Calculated properties

At the r2SCAN meta-GGA level, orthorhombic Mg₃CdS₄ [Pmn2₁] shows a calculated minimum direct energy gap of 3.39 eV and a bandgap calculated with spin–orbit coupling (SOC) of 3.38 eV.
At the HSE06 hybrid DFT level, orthorhombic Cu₂CdIn₂Se₅ [C222₁] shows a calculated minimum direct energy gap of 0.82 eV.
At the HSE06 hybrid DFT level, AlGeO3 [P-31m] shows a calculated minimum direct energy gap of 5.04 eV and a bandgap calculated with spin–orbit coupling (SOC) of 5.04 eV.
At the HSEsol level, orthorhombic BaAg₄Te₃ [Cmcm] shows a calculated minimum direct energy gap of 0.82 eV, a theoretical density of 7.23 g/cm³ and an E_hull (compound itself excluded from the hull) of 14 meV atom⁻¹.
At the HSE06 hybrid DFT level, Hg2CdTe2S [Cmc21] shows a calculated minimum direct energy gap of 0.66 eV.
According to HSE06 hybrid DFT, SnV2O6 [P42/mnm] has a calculated minimum direct energy gap of 2.63 eV.
At the HSE06 hybrid DFT level, tetragonal MgBeTe₂ [I4̄2d] shows a calculated minimum direct energy gap of 2.90 eV and a bandgap calculated with spin–orbit coupling (SOC) of 2.62 eV.
At the HSE06+D3 level, tetragonal Cd₅TeS₄ [I4̄m2] shows a calculated minimum direct energy gap of 1.49 eV, a bandgap calculated with spin–orbit coupling (SOC) of 1.27 eV, a theoretical density of 5.20 g/cm³ and an E_hull (compound itself excluded from the hull) of 21 meV atom⁻¹. When CdS0.8Te0.2 (alloy, wurtzite, P63mc) is measured, the optical gap is 2.0 eV (film, direct allowed transition, optical transmission).